Calculated properties

DD-PBE0 on HSE06 geometries gives a Mg–Cu defect pair (Mg_Si–Cu_i) in alpha-quartz SiO2 (charge +2, spin 3/2, about C1 symmetry, nucleus: Cu with 3 O at 1.85 to 1.94 Å, part of the defect, 3.95 Å from the atom with the most spin) (remark: transition-metal guests' couplings missed their lab check; much of the isotropic part may be the PAW potential's error; the orbital term is left out, and may be large) an A_iso(⁶³Cu) of -60.8 MHz.
HSE gives a Sr–Cu defect pair (Sr_Hf–Cu_i) in monoclinic HfO2 in P21/c (charge +2, spin 1/2, about C1 symmetry, nucleus: O with 2 Hf at 2.04 to 2.08 Å, 1 O at 2.09 Å and 1 Sr at 2.37 Å, with the most spin) a ¹⁷O A-tensor eigenvalue of smallest magnitude of 40.9 MHz, an oxygen-17 hyperfine interaction tensor eigenvalue with the middle absolute value of 42.6 MHz, a largest-magnitude principal value of the ¹⁷O hyperfine tensor of -239 MHz and a core contribution to the ¹⁷O Fermi contact term of 80.2 MHz.